1. La6P2S3Se (space group C2): vdW-DF-C09 (remark: doubtful: it includes the strain energy of another functional's geometry) mixing energy relative to La3PSe2 and La3PS2 in the Immm structure 3.238 meV per atom